Crystal & Symmetry & Case & Functional & Remark & Substitution energy [eV] \\
\hline
SiGe & P1, #1 & Al substitutional on Si (site 6 of 6), substituted fraction x = 1/24 & r²SCAN & doubtful & 0.35 \\
MoSSe & P3m1, #156 & Sb substitutional on Mo (site 1 of 4), substituted fraction x = 1/12 & PBE+D3(BJ) & - & 4.73 \\
Pt$_{4}$SSe$_{6}$Te & P3m1, #156 & Cl substitutional on Se (site 3 of 6), substituted fraction x = 1/24 & PET-OMat-S (machine-learned potential) & doubtful: it includes the strain energy of another functional's geometry & 0.22 \\
HfSSe & P-6m2 & Cl substituting for Se, 1 in 8 & PBE & doubtful: it includes the strain energy of another functional's geometry & -0.81 \\
In$_{3}$NP$_{2}$ & Pm, #6 & C substitutional on N (site 2 of 2), substituted fraction x = 1/4 & LDA & doubtful: it includes the strain energy of another functional's geometry & 2.69 \\
In$_{3}$GaSe$_{3}$S & P3m1, #156 & P substitutional on S, substituted fraction x = 1/4 & LDA & doubtful: it includes the strain energy of another functional's geometry & 1.76 \\
ZrTiGe$_{2}$Si$_{2}$ & C2, #5 & Cu substitutional on Si (14-fold site), substituted fraction x = 1/12 & PET-OMat-S (machine-learned potential) & - & 1.09 \\
ZrN (zirconium nitride) & P6$_{3}$/mmc, #194 & C substitutional on N, substituted fraction x = 1/18 & PBEsol & doubtful: it includes the strain energy of another functional's geometry & 2.56 \\
NbAl$_{12}$ & Im$\bar{3}$, #204 & Zn substitutional on Al, substituted fraction x = 1/24 & TPSS & doubtful: it includes the strain energy of another functional's geometry & 0.37 \\
Hf2TiCN2 & P-3m1 & Zr substituting for Ti, 1 in 4 & PBE & - & -0.17 \\
Ta$_{6}$SnGe & Pm$\bar{3}$, #200 & As substitutional on Ge, substituted fraction x = 1/4 & PBEsol & - & -0.07 \\
TlGaSeTe & R3m, #160 & Br substitutional on Te, substituted fraction x = 1/7 & PBEsol+D3(BJ) & doubtful: it includes the strain energy of another functional's geometry & 0.13 \\
Sn3GeO8 & P2 & Ti substituting for Sn (site 2 of 3), 1 in 6 & LDA & - & -4.68 \\
B20 CoGe & P213 & Ga substituting for Ge, 1 in 16 & r²SCAN & doubtful: it includes the strain energy of another functional's geometry & -0.31 \\
HfTaC$_{2}$ & R$\bar{3}$m, #166 & Zr substitutional on Hf, substituted fraction x = 1/7 & LDA & doubtful & 0.09 \\
Ti4Nb3Al9 & P4/mmm & V substituting for Ti (site 3 of 3), 1 in 8 & PET-MAD-S 1.6 (machine-learned potential) & - & 0.73 \\
La$_{2}$Ti$_{2}$O$_{7}$ (lanthanum dititanate) & Cmc2$_{1}$, #36 & Y substitutional on La (7-fold site), substituted fraction x = 1/8 & PBE & - & -0.16 \\
SnGe2SeTe2 & P3m1 & S substituting for Se, 1 in 4 & PW91 & doubtful: it includes the strain energy of another functional's geometry & 0.09 \\
Ir$_{3}$In & Pm$\bar{3}$m, #221 & Cd substitutional on In, substituted fraction x = 1/8 & LAK & doubtful: it includes the strain energy of another functional's geometry & 0.96 \\
ZnSiPAs & Cc, #9 & Ge substitutional on Si, substituted fraction x = 1/8 & rev-vdW-DF2 & doubtful: it includes the strain energy of another functional's geometry & 0.31 \\
Si4Ge3Sn & R3m & Bi substituting for Sn, 1 in 4 & PBE & - & 0.94 \\
NbSiAs & P4/nmm, #129 & Zr substitutional on Nb, substituted fraction x = 1/8 & PET-OMat-S (machine-learned potential) & - & -0.41 \\
hexagonal lanthanum oxide & P$\bar{3}$m1, #164 & As substitutional on O (6-fold site), substituted fraction x = 1/18 & PBE & - & 5.67 \\
HfNb3C4 & R-3m & Y substituting for Hf, 1 in 4 & r²SCAN & - & 1.58 \\